DFT results

RPBE + transition-state theory with r2SCAN vibrations gives CoSi2 (Fm-3m) (0.2 at.% Co-rich) (remark: the same calculation in r2SCAN missed its lab check on diffusion in compounds; the vibrations may not be converged with the k-points; a lower path may exist) a log10 D of whole formula units (D in cm²/s, net transport, not tracer) at 100 °C of -46.3, a log10 D of whole formula units (D in cm²/s, net transport, not tracer) at 300 °C of -30.3 and a log10 D of whole formula units (D in cm²/s, net transport, not tracer) at 400 °C of -25.9.
RPBE + transition-state theory with r2SCAN vibrations gives Pd2Si (P-62m) (stoichiometric crystal) (remark: the same calculation in r2SCAN missed its lab check on diffusion in compounds; the vibrations may not be converged with the k-points; the crystal distorts easily, so it may depend on the cell; may be far off, as the crystal is nearly unstable; a lower path may exist) a log10 Dc of whole formula units (Dc in cm²/s, net transport along c, not tracer) at 100 °C of -25.1, a log10 Dc of whole formula units (Dc in cm²/s, net transport along c, not tracer) at 300 °C of -17.7 and a log10 Dc of whole formula units (Dc in cm²/s, net transport along c, not tracer) at 400 °C of -15.7.